{"formula": "hydroxylated anatase TiO2(001), with 4.7 terminal OH per nm²", "case": "surface Ti atom (bonded to 5 O, and to Cl of the adsorbate; 1.5 Å below the adsorbate-free surface's top heavy atom) beside the adsorbed product of the step O-H* + TiCl4 → O-TiCl3* + HCl, coverage 0.78 per nm²", "xc": "r2SCAN+rVV10", "remark": "the real surface's full reconstruction is left out; the product may have lower forms", "min. Ti-O bond distance [Å]": 1.81, "Ti-O bond length (max) [Å]": 2.06, "substrate–adsorbate bond distance d(Ti–Cl) [Å]": 2.45}